With ωB97M-V//ωB97X-D3(BJ), we obtain for the dipolar dissociation (DD) channel e⁻ + WClBr2 → Cl⁻ + [WBr2]⁺ + e⁻ (gas phase) (remark: not checked against measurements) a thermochemical threshold energy at 0 K of 8.79 eV.

With r²SCAN+rVV10//rev-vdW-DF2, we obtain for the reaction Mo(C2H5)Cp2Cl* → MoCp2Cl* + C2H5* on Mo(110) (remark: the same calculation in rev-vdW-DF2 missed its lab check; a lower path, on which other bonds change too, may exist) an activation barrier from the adsorbed reactant of 0.91 eV.

With rev-vdW-DF2, we obtain for SiClOC(CH3)(CHC(CH3)(O))/IrSi(011) (Si-terminated, cell axes b < a < c) a shortest bond from adsorbate O to surface Si of 1.69 Å, a shortest bond from adsorbate C to surface Si of 1.96 Å, a shortest bond from adsorbate Si to surface Ir of 2.33 Å, a longest C-C bond length within the adsorbate of 1.52 Å, a longest C-O bond length within the adsorbate of 1.45 Å and a O-Si bond length within the adsorbate of 1.65 Å.

Calculations on HfCl4 adsorbed on a full inhibitor layer of methanesulfonic acid (bound by MeSO3H + NH2* → CH3SO3* + NH3; 3.4 per nm²), less one molecule per cell, on amorphous Si3N4 with 4.3 NH2 and 4.3 NH per nm² (1.16 nm² cell, gas at 10 Pa) with transition-state theory on ωB97M-V//r²SCAN+rVV10 (remark: not checked against measurements; a better pose may have been missed; one patch of a glass that a learned potential made; the slab has a lower form; with estimated vibrations) yield a log10 of the equilibrium fractional coverage by the intact molecule, ignoring reactions (250 °C) of -1.0.

With RPBE ΔSCF on r²SCAN+rVV10 geometries, we obtain for a Cl atom (bonded to Ta, and to Ru of the surface; one of 2 alike) of intact adsorbed TaCl5 on pristine ruthenium (0001) substrate (adsorption density 0.99 nm⁻²) (remark: not checked against measurements) a core-level Cl 2p3/2 binding-energy shift (relative to Cl bonded to Ta in gaseous TaCl5, 2.32 Å from its heavy neighbour, after adding the adsorbate-free surface's work function) of -1.52 eV.

Calculations on the (2 1 0) face of ScAl3 (space group Pm-3m, no. 221) (outer planes as cut: Al2/AlSc/Al2/AlSc at depths of 0.0/0.9/1.8/2.7 Å) with r²SCAN+rVV10//rev-vdW-DF2 (remark: not checked against measurements) yield a surface energy (at mid-range chemical potentials) of 1.8 J/m².

Calculations on the dissociation of CH3I* into CH3* and I* on Si-terminated hexagonal MoSi2(10-11) with harmonic transition-state theory on rev-vdW-DF2 (remark: this method missed its lab check on barriers) yield a log10 of the forward rate constant in s⁻¹ (200 °C) of 5.6, a log10 of the forward rate constant in s⁻¹ (300 °C) of 6.7, a log10 of the forward rate constant in s⁻¹ (400 °C) of 7.5 and a log10 of the reaction probability per collision from the gas (300 °C) of -4.1.

Calculations on the band of the symmetric Si-C stretch of CH3 bonded to Si (mixed with the bend of NH bonded to two Si; one mode per cell) at the reacting site after the step N-H* + SiMe3(NMe2) → N-SiMe3* + HNMe2 on α-cristobalite SiO2(101) at a coverage of 4.9 NH2 nm⁻² (1.6 nm² surface cell) with DFT (PBEsol) (remark: one of several forms of this termination; the product may have lower forms) yield a mean length of the stretching bonds of 1.874 Å.

With scalar-relativistic MP2, we obtain for a pair of neutral S and Sn atoms in vacuum (lowest-energy state found, zero impact parameter, as a function of c.m. collision energy) (remark: not checked against measurements) a distance of closest approach (at 1000 eV) of 0.572 Å and a distance of closest approach (at 3000 eV) of 0.3862 Å.

Calculations on the surface reaction CH2CHCH_ads → CHCHCH_ads + H_ads on single-crystal Cu(111) with rev-vdW-DF2 (remark: not checked against measurements) yield a reaction energy (each species adsorbed separately) of 0.44 eV.

Calculations on an O atom (neighbours Ga at 1.83 Å (which has 4 O), Ga at 1.87 Å (4 O), Zn at 2.02 Å (4 O); 2.53 Å from the defect) at an O vacancy holding one H (charge -1; as H on metal; the missing O was bonded to 2 In and 1 Zn; nearest metals In at 2.1 Å, In at 2.1 Å, Zn at 2.2 Å, Zn at 2.7 Å and Zn at 3.6 Å) in amorphous InGaZnO4 of low density (4.75 g/cm³) with HSE06 ΔSCF on r²SCAN geometries (remark: not checked against measurements; a learned potential made the glass; metals trap two of the electrons, and in HSE06 such forms are almost never as stable as charge +1; without the cell's charged background, about 0.2 eV higher per unit of positive charge) yield a core-level O 1s binding-energy shift (relative to its element's mean in the defect-free film) of -0.12 eV.

With HSE06 ΔSCF on HSE06+D3(BJ) geometries, we obtain for a Hf atom (bonded to 6 O at 1.93 to 2.26 Å; 6.6 Å into the amorphous HfO2 from the interface) in a stack of amorphous HfO2 on monolayer MoS2 (remark: atoms' shifts narrowly missed their lab check; one small model of the interface; the frozen core made Hf's shifts 21% too large in test molecules) a core-level Hf 4f binding-energy shift (relative to the mean line inside the amorphous HfO2) of 0.09 eV.

Calculations on an Al atom (bonded to F and 2 C, and to O of the surface) of intact adsorbed AlMe2F on hydroxylated α-Al2O3(0001) termination with 15.3 μ-OH/nm² (adsorption density 0.73 nm⁻²) with r²SCAN on r²SCAN+rVV10 geometries yield a Bader charge of Al (ground state) of 2.38 e, a Bader charge of Al (with the core hole, counting its charge) of 2.60 e and an adsorbate's gain of Bader electrons with the core hole (which overstates the charge transfer) of 0.17.

Calculations on the reaction CH3NHCHCH* → CH3NCHCH* + H* on Co/Si-terminated CoSi(100) with rev-vdW-DF2 (remark: not checked against measurements) yield a reaction energy (each species adsorbed separately) of -0.02 eV.

With rev-vdW-DF2, we obtain for the CH3CH2CH2(a) → CH3CH2CH(a) + H(a) step on the C49-TiSi2(021) slab terminated by Si (bulk cell with a < c < b) (remark: not checked against measurements) a reaction energy (each species adsorbed separately) of 0.45 eV.

Calculations on the gas-phase reaction SiH4 → SiH3 + H with PBE0-D3(BJ) yield a bond dissociation enthalpy at 298 K of 365.3 kJ/mol and a reaction entropy at 298 K and 1 bar of 127 J/(mol K).

Calculations on AlH(hfac) adsorbed on Al-terminated θ-CuAl2(001) (hfac: hexafluoroacetylacetonate) with r²SCAN+rVV10//rev-vdW-DF2 (remark: the same calculation in rev-vdW-DF2 missed its lab check) yield a formation energy (against Al(s), H2O(g), CH4(g), HF(g) and H2(g)) of 6.74 eV.

Calculations on a surface O atom (bonded to H and Hf, and to Hf of the adsorbate; level with the adsorbate-free surface's top heavy atom) beside intact adsorbed Hf(NEtMe)4 on hydroxylated monoclinic HfO2(-111), with 2.3 terminal OH and 2.3 bridging OH per nm² (coverage 0.76 per nm²) with r²SCAN+rVV10 yield a bond length O-H of 0.96 Å, a bond length O-Hf of 2.12 Å and a bond length O-Hf (to the adsorbate) of 2.15 Å.

Calculations on a Ga atom (with a share of the trapped electrons; neighbours O at 1.89, 1.92 and 1.97 Å; nearest metal Ga at 2.41 Å; 1.69 Å from the defect) at an O vacancy holding one H (charge -1; as H on metal; the missing O was bonded to 1 In, 2 Ga and 1 Zn; nearest metals Ga at 1.7 Å, Ga at 1.7 Å, Zn at 1.9 Å, In at 2.6 Å and Ga at 3.2 Å) in a-InGaZnO (In:Ga:Zn = 1:3:6) with r²SCAN ΔSCF (remark: not checked against measurements; a learned potential made the glass; metals trap two of the electrons, and in HSE06 such forms are almost never as stable as charge +1; without the cell's charged background, about 0.2 eV higher per unit of positive charge) yield a core-level Ga 2p binding-energy shift (relative to its element's mean in the defect-free film) of -0.20 eV.

Calculations on the abstraction reaction SiH3N(CH3)2 + O → SiH2N(CH3)2 + OH in the gas phase with r²SCAN-D4//ωB97X-D3(BJ) yield a reaction enthalpy at 298 K of -82.2 kJ/mol.

Calculations on Ge on S's site in free-standing monolayer 2H-WS2 with r²SCAN+rVV10+SOC (remark: such values missed their lab check) yield a transition level above valence band (-1/-2) of 1.93 eV, a transition level below conduction band (-1/-2) of -0.22 eV and a transition level relative to the vacuum level (-1/-2) of -3.79 eV.

Calculations on an In atom (bonded to 5 O at 2.11 to 2.29 Å) in amorphous In-Zn mixed oxide with a molar In-to-Zn ratio of 1:5 (no defects, quench #2) with LAK on r²SCAN geometries (remark: such values missed their lab check, which had only other elements; a learned potential made the glass) yield a quadrupole coupling C_Q of ¹¹⁵In of 159 MHz.

With DD-PBE0, we obtain for a peroxide O-O dimer (self-trapped holes, defect charge +2) in amorphous In-Ga-O (3:1 In:Ga) (residing within a few Å of oxygen at the upper edge of the valence band, initially bound to indium at 2.05, 2.14 and 2.19 Å, EF at the bottom of the conduction band, relative to the film without defects) (remark: a learned potential made the glass; not checked against measurements, and a related check on crystals missed; one site in one model) a formation energy (charge +2) of 2.75 eV.

With r²SCAN+rVV10 on rescaled rev-vdW-DF2 geometries, we obtain for the Mg_Pt defect 4.0 Å beneath the Si-terminated (011) surface of PtSi (indices refer to a cell with b < a < c) (remark: the same calculation in rev-vdW-DF2 missed its lab check on pure metals) a substitution energy (Mg taken from solid Mg, Pt returned to solid Pt) of 1.76 eV.

Calculations on Ta3Ga2 (space group P4/mbm) (r2SCAN structure) with HSE06 + Boltzmann transport with a constant mean free path (remark: the same calculation in r2SCAN missed its lab check; so anisotropic that a polycrystal's value can lie far from the mean) yield an ordinary weak-field Hall coefficient at 295 K (negative if electron-like) (field along a) of 4.93 ×10⁻¹⁰ m³/C, an ordinary weak-field Hall coefficient at 295 K (negative if electron-like) (field along c) of -2.30 ×10⁻¹⁰ m³/C and an ordinary weak-field Hall coefficient at 295 K (negative if electron-like) (averaged over directions) of 2.52 ×10⁻¹⁰ m³/C.

With RPBE on r²SCAN geometries, we obtain for Al on W's site at the top of the slip by 1/2[11-1] on (112) in W (space group Im-3m) (remark: not checked against measurements) a segregation energy (on the site nearest the fault plane, negative if bound) of -0.604 eV.

Calculations on a Hf atom (in C3H9HfO3; bonded to 3 O, and to Si of the surface) of the adsorbed product of the step Si-H* + Hf(OMe)4 → Si-Hf(OMe)3* + MeOH on hydrogen-passivated Si(100)-2×1 surface with a single H on every dimer atom (adsorption density 0.85 nm⁻²) with HSE06 ΔSCF on r²SCAN+rVV10 geometries (remark: its lab check passed, but had no case like this; its calibration, in a metal, may not carry over; the product may have lower forms; less sure, as electrons probably drifted into a level that the hole pulls down; less sure for a transition metal in a compound) yield a core-level Hf 4f7/2 binding energy (from the vacuum level of the adsorbate-free surface, calibrated to one measured line) of 20.81 eV.

With r²SCAN+rVV10, we obtain for wurtzite-structure GaN with 8.33% of its cation sites occupied by Y ((0001) epitaxial film, -2% biaxial strain, alloy modeled by one Ga44Y4N48 SQS, polarization reversal of 48 formula units along the lowest path found without constraints) a volume per cation site (at the transition state) of 23.55 Å³, a c/a ratio (at the transition state) of 1.712 and a calculated band gap (at the transition state) of 2.3 eV.

With PBEsol on r²SCAN geometries, we obtain for vacancy-mediated Cu diffusion in Mo2N (space group I41/amd, no. 141) (substitutional on the Mo site, paired with a Mo vacancy, chemical potentials limited by the elemental phases or spontaneous vacancy formation, competing compounds neglected) (remark: the same calculation in r2SCAN missed its lab check; the host's order may not be its lowest; the perfect host can distort, which makes this less sure; may not be converged with the cell's size; diffusion in real samples may be far faster) an activation energy of diffusion with equilibrium vacancies (Mo-rich) of 3.24 eV and an activation energy of diffusion with equilibrium vacancies (N-rich) of 2.95 eV.

With DFT (r2SCAN), we obtain for an In atom (bonded to 6 O; 2.92 Å from the defect) at interstitial H (charge -1; as H on metal; nearest metals Ga at 1.5 Å, Ga at 2.6 Å, Ga at 2.9 Å, In at 2.9 Å and In at 3.3 Å) in amorphous In-Ga mixed oxide with a molar In-to-Ga ratio of 2:1 (remark: not checked against measurements; a learned potential made the glass; usually not the lowest form at this charge; includes a lasting rearrangement of the glass; without the cell's charged background, about 0.2 eV higher per unit of positive charge; with the core hole its sign may differ) an initial-state In 1s binding-energy shift (relative to its element's mean in the defect-free film) of -0.07 eV and an initial-state In 1s binding-energy shift (relative to the same atom without the defect) of -0.21 eV.

Calculations on MoCl5 adsorbed on a full inhibitor layer of acetylacetone (enol) (bound by Hacac + OH* → C5H7O2* + H2O; 3.1 per nm²) on amorphous Ta2O5 with 4.7 OH per nm² (1.27 nm² cell) with optB88-vdW//r²SCAN+rVV10 (remark: not checked against measurements; one patch of a glass that a learned potential made; the slab has a lower form) yield a molecular adsorption energy (negative if bound) of -1.17 eV.

Calculations on AlF2I on Al-terminated Al3Ta(110) with detailed balance with unit sticking on RPBE//rev-vdW-DF2 (remark: the same calculation in rev-vdW-DF2 missed its lab check on binding energies) yield a log10 of the desorption rate constant in s⁻¹ (200 °C) of -0.3, a log10 of the desorption rate constant in s⁻¹ (300 °C) of 2.8 and a log10 of the desorption rate constant in s⁻¹ (400 °C) of 4.9.